DFT results

When MgZn3S3Te (P3m1, #156) (uniaxial strain ε = +1.5% along [11-20]) is calculated with PBEsol, the wavenumber of the lowest-lying optical phonon at the Brillouin zone centre (negative if imaginary) is 41.74 cm^-1.
When Na6NI3 (Fm-3m, #225) is calculated with PET-MAD-S 1.6 (machine-learned potential), the wavenumber of the lowest-lying optical phonon at the Brillouin zone centre (negative if imaginary) is -66.59 cm^-1.
We ran MACE-MPA-0 (machine-learned potential) on Ga2NP (P3m1, #156) and found that its wavenumber of the lowest-lying optical phonon at the Brillouin zone centre (negative if imaginary) is 89.60 cm^-1.
We ran PET-OMat-S (machine-learned potential) on RuCuAl6 (P-6m2, #187) and found that its wavenumber of the lowest-lying optical phonon at the Brillouin zone centre (negative if imaginary) is 81.56 cm^-1.
We ran PBE on a sheet of TlBr (+3.2% biaxial strain in its plane) and found that its wavenumber of the lowest-lying optical phonon at the Brillouin zone centre (negative if imaginary) is 19.85 cm^-1.
When Hf3WO8 (Amm2) is calculated with PET-OMat-S (machine-learned potential), the wavenumber of the lowest-lying optical phonon at the Brillouin zone centre (negative if imaginary) is 90.49 cm^-1.
When Y2InN3 (P-3m1, #164) (in the Sc2InN3 lattice) is calculated with PBE, the wavenumber of the lowest-lying optical phonon at the Brillouin zone centre (negative if imaginary) is 133.2 cm^-1, the one-third of the trace of the high-frequency dielectric tensor is 8.935 and the directionally averaged long-wavelength refractive index is 2.989.
When a sheet of CoCl2 (both in-plane lattice constants changed by +3.6%) is calculated with RPBE, the wavenumber of the lowest-lying optical phonon at the Brillouin zone centre (negative if imaginary) is 134.8 cm^-1.
We ran GFN1-xTB (tight binding) on SnSi3 (Fmm2, #42) ((010) in-plane biaxial strain of -1.5%) and found that its wavenumber of the lowest-lying optical phonon at the Brillouin zone centre (negative if imaginary) is 68.47 cm^-1.
We ran PBEsol on wurtzite AlSb (P63mc) (+1.5% biaxial strain in the (0001) plane, other dimensions held) and found that its wavenumber of the lowest-lying optical phonon at the Brillouin zone centre (negative if imaginary) is 45.84 cm^-1.
When Cu3Co2Ni3 (P-4m2, #115) is calculated with EAM (force field), the wavenumber of the lowest-lying optical phonon at the Brillouin zone centre (negative if imaginary) is 142.4 cm^-1.
We ran PBEsol on IrCo3GeSi3 (R3, #146) (under 5 GPa) and found that its wavenumber of the lowest-lying optical phonon at the Brillouin zone centre (negative if imaginary) is 149.1 cm^-1.
When In6SbAs2P3 (P31m, #157) ((0001) in-plane biaxial strain of +2%) is calculated with GFN1-xTB (tight binding), the wavenumber of the lowest-lying optical phonon at the Brillouin zone centre (negative if imaginary) is 27.36 cm^-1.
When HfSe2 (P21/c, #14) ((100) in-plane biaxial strain of +2%) is calculated with r2SCAN, the wavenumber of the lowest-lying optical phonon at the Brillouin zone centre (negative if imaginary) is 47.96 cm^-1.
When GeSc2SeTe3 (Imm2, #44) is calculated with PET-OMat-S (machine-learned potential), the wavenumber of the lowest-lying optical phonon at the Brillouin zone centre (negative if imaginary) is -60.47 cm^-1.
When wurtzite InSb ((11-20) in-plane biaxial strain of +1.2%) is calculated with PBE, the wavenumber of the lowest-lying optical phonon at the Brillouin zone centre (negative if imaginary) is 31.22 cm^-1.